formula, symmetry, case, functional, result, lab value
AlCo2Ge, "Fm-3m, no. 225", -, DFT-r2SCAN, lattice constant a 5.686 angstrom, -
Hf2PdSi2, "C2/m, no. 12", "Al_Si defect (next to 5 Hf, 3 Pd and 1 Si), on 1 of 12 sublattice sites", DFT-r2SCAN, lattice constant a 10.17 angstrom; b-axis lattice constant 3.935 angstrom; unit-cell edge length c 9.446 angstrom; average nearest-neighbor distance at the 9-coordinate dopant site 2.679 angstrom; relative change in mean atomic volume 0.695 %, -
InGa2As3, P-4m2, "Be substituting for Ga (site 2 of 3), 1 in 8", DFT-r2SCAN, lattice constant a 4.067 angstrom; unit-cell edge length c 17.43 angstrom; average nearest-neighbor distance at the 4-coordinate dopant site 2.303 angstrom; relative change in mean atomic volume -2.246 %, -
D019 Co3Mo, -, -, DFT-PBEsol, lattice constant a 5.035 angstrom; unit-cell edge length c 4.027 angstrom; ρ 10.24 g/cc; average nearest-neighbor distance 2.459 angstrom; shortest interatomic distance d_min 2.443 angstrom, "a = 5.12, c = 4.11 Å (D0_19)"
HfS8Zr3, -, 2D sheet, DFT-r2SCAN, lattice constant a 7.356 angstrom; out-of-plane distance between the outermost atoms 2.879 angstrom, -
Ag8Pt, "I4/mmm, no. 139", -, DFT-r2SCAN, lattice constant a 8.625 angstrom; unit-cell edge length c 4.107 angstrom; ρ 11.50 g/cc; average nearest-neighbor distance 2.854 angstrom; shortest interatomic distance d_min 2.847 angstrom, -
As2BiPd7, "Fmmm, no. 69", -, DFT-r2SCAN, lattice constant a 5.664 angstrom; b-axis lattice constant 5.999 angstrom; unit-cell edge length c 20.03 angstrom, -
SnAu2F8, -, "Hg substituting for Au in a sheet, 1 in 6", DFT-r2SCAN, lattice constant a 4.897 angstrom; b-axis lattice constant 7.880 angstrom; out-of-plane distance between the outermost atoms 3.208 angstrom; average nearest-neighbor distance at the 3-coordinate dopant site 2.131 angstrom; relative change in area per atom 0.676 %, -